Within r²SCAN+rVV10 shifted to the HSE06 gap, YBiOS2 (space group P4/nmm) is found to have a calculated optical absorption onset relative to E_g of 0.00 eV, a direct-transition absorption onset at α = 10 × 10⁴ cm⁻¹ of 1.65 eV and an ideal solar cell efficiency for a 0.5 μm thick absorber with direct absorption only of 32.8 %. Within r²SCAN+rVV10 shifted to the HSE06 gap, Na₂CeGeSe₄ (space group P2/m) is found to have a calculated optical absorption onset relative to E_g of 0.10 eV, a direct-transition absorption onset at α = 10 × 10⁴ cm⁻¹ of 1.59 eV, a direct absorption coefficient at 589 nm of 6.4 per μm and an ideal solar cell efficiency for a 0.5 μm thick absorber with direct absorption only of 28.4 %. Within r²SCAN shifted to the HSE06 gap, TlSH (space group Cmcm) is found to have a calculated optical absorption onset relative to E_g of 0.54 eV, a direct-transition absorption onset at α = 10 × 10⁴ cm⁻¹ of 2.99 eV, a direct absorption coefficient at 589 nm of 1.3 per μm and an ideal solar cell efficiency for a 0.5 μm thick absorber with direct absorption only of 16.9 %. NaLiNpSe₃ (space group P2₁/m) was studied in r²SCAN+rVV10 shifted to the HSE06 gap, where its calculated optical absorption onset relative to E_g equals 0.15 eV, its direct-transition absorption onset at α = 10 × 10⁴ cm⁻¹ equals 2.29 eV, its direct absorption coefficient at 589 nm equals 2.2 per μm and its ideal solar cell efficiency for a 0.5 μm thick absorber with direct absorption only equals 18.9 %.